First-principles data

| formula | symmetry | case | theory | remark | result |
|---|---|---|---|---|---|
| trigonal Bi₄SnS₇ | P3̄m1 | - | r2SCAN+rVV10 | - | formation enthalpy -0.5 eV/atom |
| trigonal InSbS₃ | P3m1 | - | r2SCAN+D3(BJ) | - | volumetric mass density 4.725 g/cm³; ⟨d_NN⟩ 2.627 Å; cell parameter a 3.852 Å; lattice constant c 9.104 Å; mean distance between the S site and its first-shell neighbors 2.713 Å |
| Hf2IrPtCu2Al2 | P-4m2 | - | DFT (LDA) | - | electronic density of states near the Fermi level (within about 0.2 eV) 0.504 states/eV per atom |
| trigonal SnFe₂ | P3̄m1 | - | DFT-PBEsol | - | elastic stiffness c12 101.2 GPa; elastic stiffness c13 96.89 GPa; elastic stiffness c33 196.2 GPa; elastic stiffness c44 42.98 GPa; max. atomic spin moment m_s 2.307 μ_B; VRH Poisson's ratio 0.388 |
| Eu2Pd2Ag | C2/c | - | DFT-r2SCAN | without LO-TO splitting | highest phonon wavenumber at q = 0 (without LO–TO splitting) 174 1/cm |
| Co5Al3 | P3m1 | - | EAM (force field) | doubtful: it relaxed to a cell whose proportions differ from the given one's by over 8% | min. optical phonon freq. at Γ (imag. as negative) 46.06 1/cm |
| monoclinic Mg₅B₃O₉F | Cm | - | SevenNet-l3i5+D3(BJ) (machine-learned potential) | - | formation enthalpy -2.8 eV/atom |
| tetragonal PbCdRb₂Te₄ | I4̄2m | - | BLYP+D3 | - | min. optical phonon freq. at Γ (imag. as negative) 38.74 1/cm |
| triclinic C₅₂H₆₂Si₂ | P1̄ | - | rVV10 | doubtful: the cell isn't fully relaxed | min. optical phonon freq. at Γ (imag. as negative) 20.34 1/cm |
| monoclinic TeO₂ | C2/c | +1.5% shear strain between [100] and [010] | r2SCAN+D3(BJ) | - | directionally averaged hole effective mass (harmonic mean) 0.986 m_0; E(ε) − E(0) 0.215 meV atom⁻¹; shear stress σ_s 0.271 GPa |
| rhombohedral Cd₄SnTe₅ | R3m | - | DFT-r2SCAN | - | volumetric mass density 5.386 g/cm³; ⟨d_NN⟩ 2.861 Å; cell parameter a 4.639 Å; lattice constant c 59.88 Å; ⟨d_NN⟩ (Sn site, 4-fold coordination) 3.118 Å |
| MgCd4Zn2Te7 | Imm2 | -1% uniaxial strain along [100] | DFT-PBEsol | - | atomic volume 32 Å³ per atom |
| tetragonal Zr₃Ca₄O₁₀ | I4/mmm | on the lattice of Sr4Zr3O10 | DFT-PBEsol | - | onset energy of strong light absorption (abs. coeff. 10/μm) 4.057 eV; reflectance at 589 nm 14.74 %; real part of the complex refractive index at 589 nm 2.246; optical constant k at λ = 589 nm 0.000; real part of the complex refractive index at 193 nm 1.720; optical constant k at λ = 193 nm 1.399 |
| CuSn2 | Fm-3m | on the lattice of IrSn2 | DFT-PBEsol | - | longitudinal sound velocity v_l (polycrystalline) 3.553 km/s; v_t (polycrystal) 1.282 km/s; Debye temperature from elastic wave velocities 156.3 K |
| monoclinic C₄MnNS₅ | C2/c | at 1 GPa | rVV10 | - | atomic volume 20 Å³ per atom |
| rhombohedral InLuC₃N₆ | R3 | - | DFT-HSE06 | - | onset energy of strong light absorption (abs. coeff. 10/μm) 4.659 eV; reflectance at 589 nm 10.21 %; real part of the complex refractive index at 589 nm 1.939; optical constant k at λ = 589 nm 0.000; real part of the complex refractive index at 193 nm 1.939; optical constant k at λ = 193 nm 1.061 |
| cubic PbBa₃O₅ | P4̄3m | - | DFT-PBEsol | - | formation enthalpy -2.1 eV/atom |
| monoclinic AlCuRh₂ | P2/m | - | OFR2 | - | formation enthalpy -0.4 eV/atom |
| tetragonal AlFe₂S₂ | I4/mmm | - | MS-PBEl | - | electronic density of states near the Fermi level (within about 0.2 eV) 0.345 states/eV per atom |
| tetragonal Cu₂Ta | I4/mmm | - | MS2 | - | atomic volume 13 Å³ per atom |
| orthorhombic WBa₃N₃ | Cmcm | - | DFT (LDA) | - | calculated VBM–CBM gap 0.0 eV |
| tetragonal CdPbS₂ | P4/mmm | - | PET-MAD-S 1.6 (machine-learned potential) | - | formation enthalpy -0.6 eV/atom |
| Y2V2O7 | Fd-3m | at 1.5 GPa | DFT-r2SCAN | - | electron spin polarization in an energy window around E_F 100 %; max. atomic spin moment m_s 1.057 μ_B |
| hexagonal NiCoFe₆ | P6̄m2 | - | SCAN | doubtful: it includes the strain energy of another functional's geometry | formation enthalpy 0.1 eV/atom |